At the DFT (PBEsol) level, a neutral Hf vacancy in Hf3TiN4 [Pm-3m] (32-atom cell, from the pure elements) (remark: doubtful: it includes the strain energy of another functional's geometry) shows an energy of formation of 3.4 eV.